In (Im-3m), Cd substituting for In, 1 in 32 | GGA-PBEsol (remark: doubtful) | substitutional energy: 0.00 eV
ordered Si0.75Ge0.25 (P-4m2) | GGA-PBEsol | ρ_calc: 3.156 g/cm3 | mean nearest-neighbour (NN) spacing: 2.368 angstrom | mean interatomic distance between germanium and its 4 nearest neighbouring atoms: 2.392 angstrom | mean interatomic distance between silicon and its 4 nearest neighbouring atoms: 2.370 angstrom
copper(I) oxide (Cu2O) (Pn-3m), neutral fluorine interstitial (F_i), 24-atom supercell | PBE+D3(BJ) (remark: doubtful: the moment doesn't fit the electron count, so bands are partly filled on this k-mesh) | theoretical maximum bandgap in the neighbourhood of the Fermi energy: 0.235 eV | theoretical energy separation between the highest filled and lowest empty states: 0.000 eV [experiment: undoped Cu2O (Pn-3m): band gap = 2.1 eV (298 K)]
HfIrSi2 (100) (Pmn21), 6.1-Å-thick slab | GGA-PBE | near-Fermi-level density of states (DOS, window half-width ≈ 0.2 eV): 0.546 states/eV per atom
ordered Hf0.75Zr0.25S2 (P2/m), sheet, 1 ML | HSE06@PBE | theoretical electronic band gap: 2.13 eV
monoclinic zirconium dioxide (010), 5.2-Å-thick slab | DFT-LDA | CBM depth below vacuum: 1.88 eV [experiment: ZrO2 (phase not stated): electron affinity = 2.07 eV]
FeAlF5 (Immm) | HSE | total magnetic moment per atom: 0.57 μ_B/atom
HfTi3S8 (Cmmm) | SevenNet-l3i5 (machine-learned potential) | max. Γ phonon freq. (computed cell): 396.8 cm^-1